Si(111), with one Cl on each top Si atom, then modified (Cl replaced by F: 5.2 per nm²), recoil ejection of SiF from the surface, kick along the outward normal to the group SiF as a whole, which has 3 Si-Si bonds to the surface and whose Si lies 2.06 Å below the highest atom, 1.15 nm² cell at 0 K, one trajectory after a recoil of 7.684 eV
functional: r²SCAN molecular dynamics
attractive force drawing SiF back to the surface after 113.58 fs: 0.29 eV/Å

amorphous TeO2, reaction Te-O + NH3 → Te-NH2 + H-O of one molecule with one Te-O bond, at one 2.03 Å bond picked as typical, with the attacked Te bonded to 4 O, and the leaving O to 2 Te at an angle of 123° to the bond, with the molecule beside it, before it reacts
functional: r²SCAN+rVV10
remark: a learned potential made the glass; other bonds change too
Bader charge on Te at the site of attack: 2.41 e
q_Bader(leaving O): -1.17 e
Bader charge of the nitrogen from the molecule: -1.29 e
partial charge (Bader) on the transferred H: 0.46 e